DFT results

The point defect P_O (5-fold site) in Ca2ZrO4 (Pbam, orthorhombic) (site fraction 1/16) was studied in r2SCAN, where its ΔE_sub equals 8.0 eV. Within LDA, the point defect Bi_Se (site 1 of 2) in a sheet of Zr3S2Se4 (site fraction 1/12) (remark: doubtful: it includes the strain energy of another functional's geometry) is found to have a ΔE_sub of 2.5 eV. Within r2SCAN+rVV10, the point defect Ag_Au in AuZnGe (F-43m, cubic) (site fraction 1/8) (remark: doubtful: it includes the strain energy of another functional's geometry) is found to have a ΔE_sub of 0.8 eV. Within r2SCAN+rVV10, the point defect Ni_Ir in ordered Sr0.5Ca0.5IrSi (P4mm, tetragonal) (site fraction 1/8) (remark: doubtful: it includes the strain energy of another functional's geometry) is found to have a ΔE_sub of 1.0 eV. Pb substituting for Ge in Mn3GeC (R-3m) (1 in 7) was studied in LDA (remark: doubtful: it includes the strain energy of another functional's geometry), where its ΔE_sub equals 0.6 eV. Br substituting for O (4-fold site) in BaSiP2O8 (C2/m) (1 in 24) was studied in vdW-DF-cx (remark: doubtful: it includes the strain energy of another functional's geometry), where its ΔE_sub equals 4.8 eV. Within PBEsol, the point defect Nb_Ta in TaW (P4/nmm, tetragonal) (site fraction 1/16) is found to have a ΔE_sub of 0.1 eV. Within MACE-MPA-0 (machine-learned potential), the point defect Bi_Se in Cu2HgGeS2Se2 (C2, monoclinic) (site fraction 1/8) is found to have a ΔE_sub of 1.2 eV. Within HSE06, Ta substituting for W (next to 4 Mo and 4 W) in NbW2Mo (F-43m) (1 in 16) is found to have a ΔE_sub of -0.2 eV. Within r2SCAN+SOC, the point defect Sr_La in LaPdGa5 (P4/mmm, tetragonal) (site fraction 1/4) (remark: doubtful: it includes the strain energy of another functional's geometry) is found to have a ΔE_sub of 1.1 eV. Ag substituting for Au (site 1 of 2) in AuIn2 (P31m) (1 in 9) was studied in r2SCAN, where its ΔE_sub equals 0.7 eV. Within HSE06, the point defect Al_Cd (site 3 of 3) in ordered Cd0.375Hg0.125Zn0.5S (Pm, monoclinic) (site fraction 1/6) is found to have a ΔE_sub of -0.1 eV. Within optB88-vdW, the point defect Bi_S in orthorhombic AgCNS (Pnnm, orthorhombic) (site fraction 1/8) (remark: doubtful: it includes the strain energy of another functional's geometry) is found to have a ΔE_sub of 2.3 eV. The point defect I_S in chalcopyrite CuInS2 (I-42d, tetragonal) (site fraction 1/16) was studied in r2SCAN+SOC, where its ΔE_sub equals 1.8 eV. Within LDA, Te substituting for P (next to 4 Al) in GaAl5N3P3 (P3m1) (1 in 12) (remark: doubtful: it includes the strain energy of another functional's geometry) is found to have a ΔE_sub of 1.7 eV. Within r2SCAN+SOC, the point defect Zr_Ti in ScTiNi4Al2 (P4/mmm, tetragonal) (site fraction 1/4) is found to have a ΔE_sub of 0.2 eV. Within r2SCAN+rVV10, the point defect Cs_Ba (10-fold site) in Ba4OBr6 (P63mc, hexagonal) (site fraction 1/16) (remark: doubtful: it includes the strain energy of another functional's geometry) is found to have a ΔE_sub of 4.1 eV. Re substituting for Mn in RbMnO4 (Pnma) (1 in 4) was studied in r2SCAN-L, where its ΔE_sub equals -1.6 eV. Within r2SCAN, the point defect Fe_Cu in infinite-layer SrCuO2 (P4/mmm, tetragonal) (site fraction 1/8) (remark: doubtful: the cells may be in different spin or electronic states, so their differences needn't come from the stated change) is found to have a ΔE_sub of -1.9 eV. The point defect Co_Os in PuOsB4 (Cmmm, orthorhombic) (site fraction 1/4) was studied in PBEsol (remark: not the ground state), where its ΔE_sub equals -0.1 eV. Within PET-OMat-S (machine-learned potential), the point defect Cd_Al (site 1 of 3) in PtCuAl6 (Pmmm, orthorhombic) (site fraction 1/24) is found to have a ΔE_sub of 0.7 eV. Within r2SCAN, the point defect In_Al (next to 1 C and 3 N) in Al6C3N2 (R-3m, rhombohedral) (site fraction 1/18) is found to have a ΔE_sub of 2.3 eV. Within HSE06, the point defect Mn_Cr in La2CrAl3 (P63/mmc, hexagonal) (site fraction 1/6) (remark: doubtful: it includes the strain energy of another functional's geometry) is found to have a ΔE_sub of -0.2 eV. Within MACE-MPA-0 (machine-learned potential), the point defect P_Si in SiSb4Te7 (P-3m1, trigonal) (site fraction 1/4) (remark: doubtful: it includes the strain energy of another functional's geometry) is found to have a ΔE_sub of 0.5 eV.